Simulation summary

1. ScMo₂Al₄ (I4/mmm, tetragonal), neutral point defect V_Mo, 28-atom supercell, referenced to the pure elements: vdW-DF3-opt2 (remark: doubtful: it includes the strain energy of another functional's geometry) ΔEf 1.86 eV
2. Sr₂YRh₄Sb₃ (P4̄m2, tetragonal), neutral point defect Sr_Rh (site 3 of 3), 30-atom supercell, referenced to the pure elements: r²SCAN+SOC (remark: doubtful: it includes the strain energy of another functional's geometry) ΔEf 2.94 eV
3. HgZn4S5 (I-4), neutral S vacancy (next to 1 Hg and 3 Zn), 30-atom cell, from the pure elements: PBEsol ΔEf 2.34 eV
4. V2Ru5Ir (Amm2), neutral Ir vacancy, 32-atom cell, from the pure elements: PET-OMAD-S (machine-learned potential) ΔEf 3.23 eV